Simulation summary

| compound | space group | system | theory | remark | result |
|---|---|---|---|---|---|
| W2C | P-31m | Rh migration by the vacancy mechanism, on W's site, paired with a vacancy of W | optB86b-vdW on r2SCAN geometries | not checked against measurements; activation energies built on it missed their lab check | Em along [001] 2.92 eV; upper bound on the migration barrier for three-dimensional diffusion 3.21 eV; E_saddle,max (solute hops) − E_min (solute–vacancy pair) 1.88 eV |
| antimonselite (Sb₂Se₃) | - | point defect Agᵢ, using elemental reference phases for the atomic chemical potentials | rev-vdW-DF2 with HSE06 band edges | a lower state may be missing; not checked against measurements | formation energy (EF = Eg/2) 0.56 eV; q minimizing the formation energy E_f(q) at EF = Eg/2 above the VBM 1 e |
| clean Ta(110) | - | Si atom (in C3H9Si; bonded to 3 C, and to 3 Ta of the surface) of reacted SiMe3Cl (split into C3H9Si (on Ta) and Cl (on Ta)), 0.81 nm⁻² coverage | RPBE ΔSCF on r2SCAN+rVV10 geometries | its lab check passed, but had no case like this; other products may be lower | Si 2p3/2 BE (vs. EF, one-point calibration to experiment) 99.83 eV |
| the reaction Si3H8* → SiH3SiHSiH3* + H* on Si-terminated IrSi(011) (axes b < a < c) precovered with 8.9 Cl per nm² | - | 1.57 nm² cell | harmonic transition-state theory on optB88-vdW//rev-vdW-DF2 | the same calculation in rev-vdW-DF2 missed its lab check on clean surfaces' barriers | log10 kf(200 °C) in s⁻¹ 1.7; log10 kf(300 °C) in s⁻¹ 3.1; log10 kf(400 °C) in s⁻¹ 4.1 |
| intermediate in the aqueous cleavage of the Si-F bond of Si(OH)3-F by acid hydrolysis with H3O⁺ | - | 2 further explicit waters, etchant at 1 mol/L, associative path; at this point: adduct | B3LYP-D4/C-PCM | - | internuclear distance of the scissile Si–F bond to the leaving group 1.686 Å |
| F_ad on free-standing 1L 2H-MoS₂ at ε_biax = −2% | - | - | HSE06 | not checked against measurements | neutral defect formation energy referenced to F₂ gas -0.22 eV |
| gaseous SeH(SMe) | - | name: hydrido(methanethiolato)selenium | binary-encounter-Bethe (BEB) theory on Hartree-Fock orbitals with an ωB97M-V threshold | not checked against measurements | electron-impact TICS at 10 eV 0.277 Å² |
| CH₃C(CH₂)NH₂ adsorbed on Al/Cu-terminated θ-CuAl₂ (101) slab | - | - | rev-vdW-DF2 | this method missed its lab check on binding energies | Gibbs adsorption energy within the harmonic approximation at 200 °C and 10 Pa 0.30 eV; Gibbs adsorption energy within the harmonic approximation at 300 °C and 10 Pa 0.55 eV; Gibbs adsorption energy within the harmonic approximation at 400 °C and 10 Pa 0.80 eV |
| amorphous C₉₆H₅₄ (a-C:H, [H] = 36 at.%) | - | reaction C=C + HCl → C(Cl)-CH of one molecule with one C=C bond, at one 1.36 Å bond picked as typical, with the attacked C bonded to 3 C, and the double bond's other C to 3 C at angles of 117° and 117° to the bond, at the transition state | r2SCAN+rVV10 | the glass is a bond-switching model; a higher saddle may lie on the way | Bader effective charge of the C being attacked 0.01 e; Bader partial charge on the other double-bond C -0.02 e; Bader charge of the molecule-derived Cl -0.56 e; transferred-H Bader charge 0.15 e |
| the gas-phase reaction MoH2Cp2 + Si(NH2)(OSiH3)3 → MoH(NHSi(OSiH3)3)Cp2 + H2 | - | second reactant: a molecular model of an amino group on oxide; surface modeled: silicon oxynitride | ωB97X-D3(BJ) | - | length of the newly formed Mo–N bond in the first product 2.10 Å; BO_Mayer(Mo–N) of the new bond in product 1 0.75; charge on Mo in the first product from Hirshfeld population analysis 0.49 e; newly formed H–H bond length in the second product 0.76 Å; Mayer bond order of the new H-H bond in the second product 1.00 |
| ZrCp(NMe2)3 adsorbed on Ge(100)-(2×1), with one OH and one H on each dimer, and every OH on the same side of the row | - | coverage 0.78 per nm², reacted: ZrC11H25N3O (with H2O from the surface, on Ge) | rev-vdW-DF2//r2SCAN+rVV10 | not checked against measurements; other products may be lower | energy of reactive adsorption from the gas phase, negative for exothermic adsorption -2.01 eV |
| HfO2 | Pca21 | Ta on Hf's site, charge -1, spin 1, about C1 symmetry, nucleus: O with 3 Hf at 2.11 to 2.22 Å and 1 Ta at 2.19 Å, 2.19 Å from the atom with the most spin | r2SCAN on HSE06 geometries | the electron may be partly the host's own | ¹⁷O quadrupole coupling constant -1.66 MHz; net spin within the atom's Voronoi cell 0.073 electrons |
| (OH + H)/GaN(101̄0) at full coverage (one OH atop each surface Ga, one H atop each surface N) | - | band of the Ga-O stretch of OH bonded to Ga (mixed with the antisymmetric Ga-N stretch of NH bonded to three Ga; 6 modes per cell), simulation cell of 1.0 nm² | r2SCAN+rVV10 | not checked against measurements | IR band intensity per simulation cell (electric field along the surface normal) 130 km/mol |
| AlSb | F4̄3m, no. 216 | Sb PKA, T = 0 K, N = 144 atoms, CN = 4 (Al), PKA direction [-0.08 -1 -0.75], 33° off the PKA→Al bond vector, impact parameter b = 0.7 Å to Sb 4.3 Å ahead | r2SCAN molecular dynamics | not checked against measurements; from the kinematics of one head-on collision with a free atom | minimum incident H ion energy to transfer the threshold displacement energy (any surviving defect) 728 eV; minimum incident He ion energy to transfer the threshold displacement energy (any surviving defect) 192 eV; minimum incident B ion energy to transfer the threshold displacement energy (any surviving defect) 79.1 eV; minimum incident F ion energy to transfer the threshold displacement energy (any surviving defect) 50.7 eV; minimum incident Ar ion energy to transfer the threshold displacement energy (any surviving defect) 31.9 eV; minimum incident As ion energy to transfer the threshold displacement energy (any surviving defect) 25.1 eV |
| Ga-Zn-O in the amorphous phase (Ga:Zn at. ratio 1:5) | - | O atom (bonded to 4 Zn; 3.04 Å from the defect) at interstitial H (charge -1; as H on metal; nearest metals Zn at 1.6 Å, Zn at 1.7 Å, Zn at 2.4 Å, Zn at 2.4 Å and Zn at 3.0 Å) | LAK on r2SCAN geometries | such values missed their lab check; a learned potential made the glass; usually not the lowest form at this charge | ¹⁷O quadrupolar coupling constant C_Q -2.98 MHz |
| bare AlN(10-10) | - | C atom (bonded to 3 H and N; one of 8 alike) of intact adsorbed Hf(NMe2)4, coverage 0.59 per nm² | HSE06 ΔSCF on r2SCAN+rVV10 geometries | its lab check passed, but had no case like this; partly dissociated, with a bond stretched by over 18% | C 1s BE (vs. E_vac of the adsorbate-free surface, one-point calibration to experiment) 291.03 eV |
| In-Ga-O in the amorphous phase (In:Ga at. ratio 2:1) | - | Ga atom (neighbours O at 1.81, 1.84 and 1.90 Å; H at 1.66 Å; nearest metal In at 3.06 Å; 1.66 Å from the defect) at an O vacancy holding two H (charge +2; as one H on metal and a hydroxyl; the missing O was bonded to 2 In and 2 Ga; nearest metals Ga at 1.9 Å, In at 2.2 Å, In at 2.3 Å, Ga at 3.3 Å and Ga at 3.5 Å) | LAK ΔSCF on r2SCAN geometries | not checked against measurements; a learned potential made the glass; without the cell's charged background, about 0.2 eV higher per unit of positive charge | ΔEB(Ga 2p) with respect to the pristine-film Ga average 0.23 eV |
| Mg diffusion along the fcc Rh Σ3[11̄0](112) STGB | - | - | RPBE | the same calculation in r2SCAN missed its lab check | substitutional Mg energy relative to the most stable Mg site there 0.00 eV; energy of the Mg_Rh–V_Rh pair relative to the most stable Mg state there 1.02 eV; energy penalty for Mg as an interstitial or interstitialcy relative to its most stable state there 2.36 eV |
| first intermediate in the aqueous cleavage of the Si-O bond of Si(NH2)3-OSiH3 (a cluster model of silicon oxynitride) by H2PO4⁻ | - | 3 further explicit waters, etchant at 1 mol/L, associative path; at this point: adduct | ωB97M-V/SMD//B3LYP-D4 | - | Wiberg bond index of the Si–O bond to the leaving group 0.67; partial charge on the central Si from IAO population analysis 1.77 e; IAO atomic charge on the departing O atom -1.02 e |
| In-Ga-O in the amorphous phase (In:Ga at. ratio 1:2) | - | O atom (bonded to 1 In and 3 Ga; to 3 Ga without the defect; 2.42 Å from the defect) at an O vacancy holding one H (charge +1; as H on metal; the missing O was bonded to 1 In and 2 Ga; nearest metals Ga at 1.8 Å, Ga at 1.9 Å, In at 2.1 Å, Ga at 3.0 Å and Ga at 3.3 Å) | r²SCAN | such values missed their lab check; a learned potential made the glass | ¹⁷O quadrupolar coupling constant C_Q 3.46 MHz; asymmetry parameter of the nuclear quadrupole interaction 0.14 |
| TaN | P6̄m2, no. 187 | isolated 1.3 nm thick (0001) slab, thickness 9 atomic layers, two Ta-terminated surfaces, plus an ordered top-side H adlayer, areal density 6.7 at./nm², T = 300 K, I ∥ [11̄00] | PBEsol on rescaled r2SCAN geometries | not checked against measurements; a slightly lower magnetic state may exist; for the clean film: functionals differ widely on its moments | ballistic conductance relative to the clean film along the same crystal direction 0.643 |
| amorphous oxide with a metal composition of In:Ga:Zn = 3:2:1 | - | O atom (bonded to 1 In and 2 Ga at 1.82 to 2.11 Å), quenched structure 4, no defects | r²SCAN | such values missed their lab check; a learned potential made the glass | ¹⁷O quadrupolar coupling constant C_Q 3.63 MHz; asymmetry parameter of the nuclear quadrupole interaction 0.85 |
| amorphous oxide with a metal composition of In:Ga:Zn = 2:1:3 | - | O atom (bonded to 1 In, 1 Ga and 1 Zn at 1.81 to 2.12 Å), quenched structure 4, no defects | HSE06 on r2SCAN geometries | such values missed their lab check; a learned potential made the glass | ¹⁷O quadrupolar coupling constant C_Q 4.69 MHz |
| GaAs | - | point defect Bi_Ga, overall spin moment 0 μB when the defect charge is +2, 1 μB when it is +1 | HSE06 + one-dimensional multiphonon theory | other routes probably dominate; depends on where the coupling is taken; such values missed their lab check badly, and real capture can be far faster | direct NMP hole capture cross section, 300 K, charge state +1 1.9e-19 cm²; direct NMP hole capture cross section, 150 K, charge state +1 3.2e-20 cm²; direct NMP hole capture cross section, 450 K, charge state +1 4.7e-19 cm²; direct multiphonon hole capture coefficient at 300 K for the defect in charge state +1 3e-12 cm³/s; apparent activation energy Eσ for hole capture at charge +1, from the cross-section near 300 K 0.06 eV |